DFT results

tetragonal TiTaC2 in I4_1/amd
functional: r2SCAN
formation energy from the elements: -0.91 eV/atom

YRh3B2 in P6/mmm
functional: PBE
formation energy from the elements: -0.72 eV/atom

CsZnFeF6 in Imma
functional: r²SCAN+U
formation energy from the elements: -2.79 eV/atom

KMnOCl2 in P4/mmm
functional: r²SCAN+U+rVV10
formation energy from the elements: -1.76 eV/atom

LiMn4O8 in Cm
functional: r²SCAN+U
formation energy from the elements: -1.93 eV/atom

RbCaHfF7 in Cmcm
functional: HSE06
formation energy from the elements: -3.85 eV/atom

trigonal MgPtTe2Br2 in P-3m1
functional: r²SCAN+rVV10
formation energy from the elements: -1.04 eV/atom

triclinic Cu2Fe5S8 in P1
functional: r2SCAN
formation energy from the elements: -0.52 eV/atom

Tl2FeAlO4 in I-4
functional: r²SCAN+rVV10
formation energy from the elements: -1.79 eV/atom

cubic Mg7Mn in Im-3m
functional: r2SCAN
formation energy from the elements: 0.06 eV/atom

trigonal Rb2TlLu2F9 in P-3m1
functional: HSE06
formation energy from the elements: -3.42 eV/atom

cubic KAg3TiS4 in P-43m
functional: r²SCAN+rVV10
formation energy from the elements: -0.84 eV/atom

La3In4Ge in I4/mcm
functional: PBE
formation energy from the elements: -0.61 eV/atom

rhombohedral NaAl(CO3)2 in R-3
functional: r²SCAN+rVV10
formation energy from the elements: -2.13 eV/atom

trigonal Ta2CSe2 in P-3m1
functional: r²SCAN+rVV10
formation energy from the elements: -0.92 eV/atom

tetragonal USbS in I4/mmm
functional: PBE
formation energy from the elements: -0.88 eV/atom

trigonal Ta3Se2 in P-3m1
functional: r²SCAN+rVV10
formation energy from the elements: -0.45 eV/atom

tetragonal TiTc2Ga in P4/mmm
functional: r2SCAN
formation energy from the elements: -0.32 eV/atom

tetragonal HgO in P4_122
functional: r²SCAN+rVV10
formation energy from the elements: -0.37 eV/atom
experimental value: HgO (montroydite, Pnma): formation enthalpy = -21.7 kcal/mol (red form)

rutile ZnF2 in P42/mnm
functional: r2SCAN
formation energy from the elements: -2.59 eV/atom
experimental value: formation enthalpy = -764.4 kJ/mol (298 K, fluorine bomb calorimetry)

orthorhombic Cu2AlBS4 in Pmn2_1
functional: r²SCAN+rVV10
formation energy from the elements: -0.69 eV/atom

hexagonal CePtP in P6_3/mmc
functional: r2SCAN
formation energy from the elements: -1.51 eV/atom

orthorhombic Mg(ClO4)(O2) in F222
functional: r2SCAN
formation energy from the elements: -0.55 eV/atom

monoclinic BaTiS3 in P2_1
functional: r2SCAN
formation energy from the elements: -1.95 eV/atom